## SiH2I2* → SiH2I* + I* on the Ni-terminated (100) surface of δ-Ni2Si (b < a < c setting) with 5.7 CO/nm² preadsorbed, 1.05 nm² surface supercell
optB88-vdW//rev-vdW-DF2 results
remark: the same calculation in rev-vdW-DF2 missed its lab check on clean surfaces' barriers; the layer rearranges into a higher form than its reference, and a lower one may exist
reverse barrier height, Eb,rev, from products at infinite separation on the surface: 1.16 eV
Ea,app (from the gas-phase reactant): -1.18 eV
transition-state destabilization relative to the clean surface, both energies referenced to the gas (positive = less stable): 1.07 eV

## rock salt magnesium monoxide, F–Sc complex (F_O–Sc_Mg), charge 0, spin 1, about Cs symmetry, nucleus: O with 6 Mg at 2.10 to 2.14 Å, 3.59 Å from the atom with the most spin, mean of 2 alike
HSE06 results
remark: the ground state is unsure
p-projected spin magnetization within the atom's PAW sphere: 0.008 electrons

## tetragonal germanium(IV) oxide, Zn-for-Ge substitution (Zn_Ge), overall spin moment 3 μB when the defect charge is +1, 2 μB when it is 0
HSE06 results
remark: such energies were too low in their lab check
Eem for electron capture at q = +1 (vertical, if radiative): 2.99 eV
vertical photoionization energy for hole emission from charge state +1: 0.78 eV

## Ti substituting for Al at the Σ5 (210)[001] symmetric tilt grain boundary in CsCl-type NiAl, most stable site, one solute atom per 0.73 nm²
r2SCAN results
minimum Ti-Ni distance from the solute: 2.46 Å
minimum Ti-Al distance from the solute: 2.88 Å
Bader charge of the Ti solute: 1.38 e
Voronoi cell volume of the Ti solute: 14.0 Å³

## amorphous In-Ga mixed oxide with a molar In-to-Ga ratio of 1:2, O vacancy holding one H (charge 0; as H on metal; the missing O was bonded to 2 In and 2 Ga; nearest metals Ga at 1.7 Å, Ga at 2.3 Å, In at 2.4 Å, In at 2.6 Å and Ga at 3.6 Å)
HSE06 results
remark: not checked against measurements; a learned potential made the glass; a separate and much higher structure than the next lower charge's; it may ionize in a larger cell
energy relative to the average of the two neighboring charge states (positive if this form is never stable): 2.49 eV

## a bilayer of GaSe-type Ga2SSe (S-Ga-Ga-Se from the bottom) on GaS in AbbA BccB stacking, sites lettered from the bottom, anions in capitals, strained to a common lattice
rev-vdW-DF2 results
remark: not checked against measurements
potential step ΔV (upper minus lower vacuum): 236.5 mV
rigid-layer shear mode frequency: 15.7 cm-1
layer-breathing mode (LBM) frequency for rigid layers: 28.7 cm-1

## bilayer of SnSSe (S-Sn-Se from the bottom) in AbC AbC stacking, site letters run upward through the stack, cations lowercase and anions uppercase
rev-vdW-DF2 with spin-orbit coupling results
remark: not checked against measurements
theoretical energy band gap: 0.55 eV

## bixbyite diindium trioxide [Ia-3], Ga–Zn complex (Ga_In–Zn_In), charge 0, spin 1/2, on the In site with 6 O at a mean 2.18 Å and the In site with 6 O at a mean 2.19 Å, about C1 symmetry, nucleus: In with 6 O at 2.13 to 2.31 Å, 2.31 Å from the atom with the most spin
DD-PBE0 on HSE06 geometries results
remark: a lower, rearranged state exists; the isotropic part lacks core polarization
A_iso(¹¹⁵In): -48.1 MHz
axial hyperfine parameter b for indium-115 (with A∥ = a + 2b): -2.28 MHz

## surface decomposition of CH3CHCH* to CH2CHCH* + H* on the Si termination of Mo5Si3(110)
harmonic transition-state theory on RPBE//rev-vdW-DF2 results
remark: a much lower path may exist
lg(k_fwd/s⁻¹) at 200 °C: -0.3
lg(k_fwd/s⁻¹) at 300 °C: 1.9
lg(k_fwd/s⁻¹) at 400 °C: 3.4
lg(k_rev/s⁻¹) at 300 °C, site-normalised, unit coverages: 2.8

## the reaction AlCpCl* → Al(Cp)* + Cl* on Al-terminated D023-ZrAl3(110)
harmonic transition-state theory on r²SCAN+rVV10//rev-vdW-DF2 results
remark: the same calculation in rev-vdW-DF2 missed its lab check on barriers
lg(k_fwd/s⁻¹) at 200 °C: 11.1
lg(k_fwd/s⁻¹) at 300 °C: 11.4
lg(k_fwd/s⁻¹) at 400 °C: 11.6
lg(k_rev/s⁻¹) at 300 °C, site-normalised, unit coverages: 10.6

## diffusion of the Si vacancy along the (103)[010] symmetric tilt grain boundary in C11b MoSi2
r2SCAN results
remark: not checked against measurements
segregation energy relative to the same defect in bulk MoSi2 (negative = favourable): -1.51 eV

## amorphous Ga-Zn mixed oxide with a molar Ga-to-Zn ratio of 1:1, O atom (bonded to 2 Ga and 1 Zn at 1.83 to 2.00 Å), non-defective cell, melt-quench realization 7
r2SCAN results
remark: such values missed their lab check; a learned potential made the glass; the sign means little, as η is near 1
¹⁷O C_Q: 4.12 MHz
η (EFG): 0.96

## reaction Ir(EtCp)(cod)(g) + 30 HCOOH(g) → Ir(s) + 45 CO(g) + 51/2 H2(g) + 15 H2O(g), cod: 1,5-cyclooctadiene
rev-vdW-DF2 results
remark: this method missed its lab check, putting depositions too far uphill
electronic energy change of the reaction, ΔE: 49.40 eV
reaction Gibbs energy at 200 °C with all gaseous species at partial pressures of 1 bar: 4.51 eV
reaction Gibbs energy at 300 °C with all gaseous species at partial pressures of 1 bar: -3.23 eV
reaction Gibbs energy at 400 °C with all gaseous species at partial pressures of 1 bar: -10.99 eV

## B4 zinc monoxide, Os-for-Zn substitution (Os_Zn), charge +1, spin 3/2, about Cs symmetry, nucleus: O with 3 Zn at 2.00 to 2.03 Å and 1 Os at 2.09 Å, 2.09 Å from the atom with the most spin
r²SCAN on HSE06 geometries results
remark: the ground state is unsure
¹⁷O nuclear quadrupole coupling e²Qq/h: -2.82 MHz
Voronoi spin population of the atom: 0.053 electrons

## amorphous Ga-Zn mixed oxide with a molar Ga-to-Zn ratio of 1:2, Zn atom (bonded to 4 O at 1.91 to 2.03 Å), non-defective cell, melt-quench realization 7
r2SCAN results
remark: such values missed their lab check; a learned potential made the glass; the sign means little, as η is near 1
⁶⁷Zn quadrupolar coupling constant C_Q: 20.8 MHz
η (EFG): 0.91

## VSi2 (vanadium disilicide) [P6222], P at a vacancy trap on the V sublattice, P with 8 Si and 4 V neighbors, one Si having left its site to become an antisite on the V sublattice
r²SCAN+rVV10 on rescaled r²SCAN geometries results
remark: not checked against measurements
binding energy Eb between the vacancy and the P interstitial (zero-point vibrations omitted, positive if binding is favourable): 3.03 eV
P–vacancy binding energy (relative to interstitial P, positive for attraction, with r2SCAN ZPE correction): 3.05 eV

## amorphous indium gallium zinc oxide with an atomic ratio of In:Ga:Zn = 2:1:3, O atom (neighbours Zn at 1.95 Å (which has 4 O), Zn at 2.02 Å (5 O), Zn at 2.11 Å (5 O), In at 2.19 Å (5 O)), pristine structure from quench run 2, 1 eV line broadening, absolute energy scale set by the measured peak of ZnO
r²SCAN with a full core hole results
remark: not checked against measurements; a learned potential made the glass
peak absorption cross section at the oxygen K edge (1st peak out of 2): 1.28 Mb
maximum cross-section σ_max of O K-edge absorption peak 2 of 2: 0.46 Mb

## amorphous In-Zn mixed oxide with a molar In-to-Zn ratio of 1:1, Zn atom (bonded to 5 O at 1.96 to 2.15 Å), non-defective cell, melt-quench realization 5
r2SCAN results
remark: such values missed their lab check; a learned potential made the glass
⁶⁷Zn quadrupolar coupling constant C_Q: 14.4 MHz
η (EFG): 0.52

## hydroxylated monoclinic-phase ZrO2(-111) slab with 2.3 on-top OH, 2.3 bridging OH and 2.3 H2O per nm², reaction O-H* + MgCp2 → O-Mg(C5H5)* + CpH (first ligand exchange), surface cell area 1.33 nm²
HSE06-D3(BJ)//r²SCAN+rVV10 results
remark: not checked against measurements
reaction energy after desorption of the gaseous product, relative to the separated reactants: -1.60 eV
pre-desorption reaction energy, from separated reactants to adsorbed products: -1.84 eV
desorption energy of the gaseous product: 0.24 eV

## MgZnSe2 [P-4m2], Cu-for-Zn substitution (Cu_Zn), chemically ordered alloy, elemental reservoirs (Δμi = 0 for all species)
r²SCAN+rVV10 with HSE06 band edges results
remark: not checked against measurements
formation energy ΔEf with the Fermi level at the center of the bandgap: 1.74 eV
stable charge state q at midgap EF: -1 e

## Zn4SeS3 [P-43m], Co-for-Zn substitution (Co_Zn), alloy with an ordered atomic arrangement
r2SCAN results
minimum Co–S interatomic distance in charge state +1: 2.27 Å
displacement of Co from the lattice site in charge state +1: 0.02 Å
minimum Co–S interatomic distance in charge state 0: 2.31 Å
displacement of Co from the lattice site in charge state 0: 0.01 Å
minimum Co–S interatomic distance in charge state -1: 2.27 Å
displacement of Co from the lattice site in charge state -1: 0.17 Å

## HfZrO4 (hafnium zirconate) [Pc], Al–La complex (Al_Zr–La_Hf), polar orthorhombic phase, Hf and Zr in alternate (001) planes, charge -1, spin 1/2, about C1 symmetry, nucleus: Hf with 7 O at 2.05 to 2.20 Å, 3.27 Å from the atom with the most spin
PBEsol on HSE06 geometries results
remark: this charge is never the stable one; the isotropic part lacks core polarization
¹⁷⁷Hf isotropic hyperfine parameter a_iso: -8.42 MHz
dipolar ¹⁷⁷Hf hyperfine coupling constant T (A∥ = a_iso + 2T): -0.30 MHz

## Al3Sc (scandium trialuminide) [Pm-3m], L1_2 structure, at 2 GPa hydrostatic tension, shear on (111) along [11-2], other stresses relaxed, stress and strain measured from the hydrostatically stretched state
RPBE results
Cauchy shear stress at 1.4% shear strain: 0.91 GPa
Cauchy shear stress at 3.5% shear strain: 2.18 GPa
Cauchy shear stress at 7% shear strain: 3.88 GPa
Cauchy shear stress at 10.5% shear strain: 4.66 GPa
Cauchy shear stress at 12.2% shear strain: 4.69 GPa
Cauchy shear stress at 14% shear strain: 4.80 GPa

## amorphous In-Ga mixed oxide with a molar In-to-Ga ratio of 2:1, O atom (neighbours In at 2.06 Å (which has 6 O), In at 2.11 Å (5 O), In at 2.13 Å (7 O)), pristine structure from quench run 3, 1 eV line broadening, absolute energy scale set by the measured peak of ZnO
r²SCAN with half a core hole results
remark: such values missed their lab check; a learned potential made the glass
O K-edge absorption onset at a cross section of 0.25 Mb: 530.96 eV
O K-edge XAS intensity-weighted average energy (IWAE, 528–548 eV): 538.59 eV
location of the 1st of 2 maxima in the O K-edge absorption cross-section: 533.0 eV
absorption peak position E_peak at the O K edge (peak 2 of 2): 539.1 eV

## amorphous In-Zn mixed oxide with a molar In-to-Zn ratio of 1:3, O atom (bonded to 2 In and 1 Zn; 3.81 Å from the defect) at interstitial H (charge -1; as a hydroxyl; nearest metals Zn at 2.3 Å, Zn at 2.4 Å, Zn at 2.4 Å, In at 2.7 Å and Zn at 2.8 Å)
r2SCAN results
remark: not checked against measurements; a learned potential made the glass; it may ionize in a larger cell; metals trap two of the electrons, and in HSE06 such forms are almost never as stable as charge +1; includes a lasting rearrangement of the glass; without the cell's charged background, about 0.2 eV higher per unit of positive charge; with the core hole its sign may differ
initial-state O 1s core-level shift (CLS) from the mean O binding energy in the defect-free film: -0.01 eV
O 1s BE shift (initial state only, same atom, defective minus pristine): -0.04 eV

## bulk MnCl2 [R-3m], etch reaction MnCl2(s) + 2 H2(g) → MnH2(g) + 2 HCl(g)
ωB97M-V//r²SCAN+rVV10 results
remark: only r2SCAN+rVV10 has a lab check's verdict
overall reaction energy per atom removed: 5.91 eV

## α-aluminum(III) oxide, Cl–Ge complex (Cl_O–Ge_Al), charge +1, spin 1/2, about C1 symmetry, nucleus: O with 3 Al at 1.86 to 1.98 Å and 1 Ge at 1.95 Å, 1.95 Å from the atom with the most spin
r²SCAN on HSE06 geometries results
remark: this charge is never the stable one; the sign means little, as η is near 1
¹⁷O nuclear quadrupole coupling e²Qq/h: 2.56 MHz

## intermediate in the aqueous cleavage of the Si-H bond of SiH(SiH3)2-H (a cluster model of silicon) by water, 6 further explicit waters, in pure water, associative path; at this point: adduct
ωB97M-V/SMD//B3LYP-D4 results
WBI(Si–H_leaving): 0.65
IAO partial charge of the central Si: 0.42 e
IAO charge on the leaving H: -0.30 e
Wiberg bond index of the newly formed Si–O bond: 0.38

## diamond cubic Si [Fd-3m], Pt on Si's site next to Se on Si's site, charge +1, spin 1/2, about C1 symmetry, nucleus: Si with 3 Si at 2.33 to 2.37 Å and 1 Pt at 2.34 Å, 2.34 Å from the atom with the most spin
PBEsol on HSE06 geometries results
remark: sensitive to the k-mesh; rough, as it's sensitive to the k-mesh; the isotropic part lacks core polarization
isotropic ²⁹Si hyperfine parameter A_iso: -29.5 MHz
²⁹Si dipolar hyperfine coupling T (A∥ = a_iso + 2T): -9.71 MHz

## the reaction H2O* → OH* + H* on Ru(10-15) precovered with 1.2 chd per nm², 1.69 nm² cell, chd: 1,3-cyclohexadiene
RPBE//rev-vdW-DF2 results
remark: any barrier to entering the layer is left out
Ea,app (from the gas-phase reactant): 0.53 eV

## C on Si's site with added H near the interface of nitrided SiO2 on 4H-SiC(11-20), Δz = 0.9 Å into 4H-SiC from interface 1
HSE06 results
remark: one site in one model; shallow levels aren't counted; the passivant doesn't stay bonded at the defect
stable charge state q at EF = EV (4H-SiC): 1 e
lowest-formation-energy charge state at the 4H-SiC conduction band minimum: -1 e

## nitrogen on the oxygen site near the interface of SiO2 on polar-face GaN, interface 2, GaN (000-1) (N face)/amorphous SiO2, d = 2.6 Å into the SiO2, site bonded to 2 Si atoms
HSE06 results
remark: one site in one model; this method missed its lab check
defect transition level (+1/0) above EV of GaN: 1.27 eV
trap depth below the GaN conduction band edge, +1/0 transition: 1.94 eV
+1/0 trap level above the valence band edge of amorphous SiO2: 2.31 eV
(+1/0) charge transition level below the CBM of amorphous SiO2: 5.16 eV
defect transition level (0/-1) above EV of GaN: 2.14 eV
trap depth below the GaN conduction band edge, 0/-1 transition: 1.07 eV